Calculated properties

compound, space group, case, experimental value, theory, result
Ti2PtCo intermetallic, "P4/mmm, No. 123", -, -, RPBE, formation energy -0.6 eV per atom
FeSi-type OsSi, "P213, No. 198", -, "formation enthalpy = -65.2 kJ/mol, or -0.338 eV/atom (298 K)", DFT (PBEsol), formation energy -0.4 eV per atom
SrPd2AsBi, "I4mm, No. 107", -, -, DFT (PBEsol), density of states within about 0.2 eV of the Fermi level 0.406 states/eV per atom
ScTaV2Re2, Imm2, +3.38% shear strain between [001] and [010], -, optB88-vdW, density of states within about 0.2 eV of the Fermi level 0.490 states/eV per atom; energy relative to the unstrained cell 4.769 meV/atom; shear stress 2.795 GPa
YAl2N3 (yttrium aluminum nitride), "P21/m, No. 11", -, -, PET-OMat-S (machine-learned potential), formation energy -1.3 eV per atom
Ta, "Im-3m, No. 229", -, -, DFT (PBEsol), density of states within about 0.2 eV of the Fermi level 1.329 states/eV per atom; mean Fermi velocity 6.071 10⁵ m/s
Rb3Sb2Cl9, P321, -, -, DFT (LDA), hole mass (harmonic mean over directions) 0.816 m_e
rhombohedral Ni3C, -, -, -, TPSS, calculated band gap 0.0 eV